[r2SCAN+rVV10] α-cristobalite SiO2(101) with 2.4 OSiMe3 and 2.4 OH per nm², C atom (in a molecule with no bond to the surface; bonded to H and 2 C; one of 3 alike) of intact adsorbed pyridine, coverage 0.61 per nm² (remark: one of several forms of this termination): interatomic distance between bonded C and H atoms = 1.08 Å, C-C bond distance = 1.39 Å, height above the topmost non-hydrogen atom of the adsorbate-free surface = 1.1 Å
[RPBE at r2SCAN's lattice] diamond cubic Si [Fd-3m], interstitial C next to interstitial H, charge +1, Cs symmetry: defect bond length d_C-H from a single-k-point calculation in the 64-site supercell = 1.105 Å
[r2SCAN+rVV10] Ru(0001)-p(2×2)-O (θ = 1/4, hcp sites), C atom (in C9H9O3Ru; bonded to 2 H and C, and to Ru of the surface) of the adsorbed product of the step Ru(dmbd)(CO)3 → C9H9O3Ru* + H* (Ru(dmbd)(CO)3 dissociates at a C-H bond of one of the diene's methyls; dmbd = 2,3-dimethylbutadiene), θ = 0.99 nm⁻² (remark: the product may have lower forms): interatomic distance between bonded C and H atoms = 1.09 Å, C-C bond distance = 1.47 Å, r(C_ads–Ru_surf) = 2.26 Å, height above the topmost non-hydrogen atom of the adsorbate-free surface = 1.1 Å
[r2SCAN+rVV10] OH-terminated amorphous InGaZnO4 (6.9 OH nm⁻²), C atom (in C3H8AlO2; bonded to H, O and 2 C) of the adsorbed product of the step O-AlMe(OiPr)* + H2O → O-Al(OH)(OiPr)* + CH4 (earlier: AlMe2(OiPr) monomer binds at O-H and loses Me as CH4), θ = 0.86 nm⁻² (remark: one small patch, and a learned potential made the glass; the surface is metastable, as it has a lower form; the product may have lower forms): interatomic distance between bonded C and H atoms = 1.09 Å, interatomic distance between bonded C and O atoms = 1.46 Å, shortest C–C bond = 1.51 Å, longest C-C bond distance = 1.52 Å, height above the topmost non-hydrogen atom of the adsorbate-free surface = 1.5 Å
[r2SCAN+rVV10] hydroxylated (0001) surface of α-Al2O3 with a bridging OH density of 15.3 nm⁻², C atom (in C2H6Ga; bonded to 3 H and Ga; one of 2 alike) of the adsorbed product of the step O-H* + GaMe3 → O-GaMe2* + CH4, θ = 0.73 nm⁻² (remark: the product may have lower forms): interatomic distance between bonded C and H atoms = 1.09 Å, interatomic distance between bonded C and Ga atoms = 2.00 Å, height above the topmost non-hydrogen atom of the adsorbate-free surface = 2.7 Å
[r2SCAN+rVV10] O-covered Mo(110) (0.50 ML, threefold sites, 2×1), C atom (in C4H10AlO; bonded to 3 H and Al) of reacted AlMe2(OiPr) (split into C4H10AlO (on Mo and O) and CH3 (on Mo)), θ = 0.89 nm⁻² (remark: other products may be lower): interatomic distance between bonded C and H atoms = 1.09 Å, interatomic distance between bonded C and Al atoms = 1.93 Å, height above the topmost non-hydrogen atom of the adsorbate-free surface = 3.1 Å
[r2SCAN+rVV10] ZrO2(-111) (monoclinic, clean surface), C atom (in C3H9Si; bonded to 3 H and Si; one of 3 alike) of reacted SiMe3(NHSiMe3) (split into C3H9Si (on O) and C3H10NSi (on Zr)), θ = 0.75 nm⁻² (remark: other products may be lower): interatomic distance between bonded C and H atoms = 1.09 Å, interatomic distance between bonded C and Si atoms = 1.87 Å, height above the topmost non-hydrogen atom of the adsorbate-free surface = 2.7 Å
[r2SCAN+rVV10] monoclinic HfO2 (-111) surface after fluorination (18.3 × 10¹⁴ F atoms/cm²), C atom (bonded to H and 2 C) of intact adsorbed hexafluoroacetylacetone (enol), θ = 0.76 nm⁻² (remark: the surface is metastable, as it has a lower form; a bond of the surface opens): interatomic distance between bonded C and H atoms = 1.08 Å, shortest C–C bond = 1.37 Å, longest C-C bond distance = 1.41 Å, height above the topmost non-hydrogen atom of the adsorbate-free surface = 2.2 Å